Formula, Space group, Case, Functional, "Distance from the Rh atom to its nearest neighbour, P (charge -1) [Å]", Displacement of the Rh atom from the lattice site (charge -1) [Å], "Distance from the Rh atom to its nearest neighbour, P (charge -2) [Å]", Displacement of the Rh atom from the lattice site (charge -2) [Å]
GaAl3P4, P-43m, "Rh on Ga's site, an ordered alloy", DD-RSH-CAM, 2.37, 0.00, 2.35, 0.18
cubic Ga3AlP4, "P-43m, no. 215", "rhodium incorporated on the gallium sublattice, an ordered alloy", DD-RSH-CAM, 2.35, 0.00, 2.31, 0.20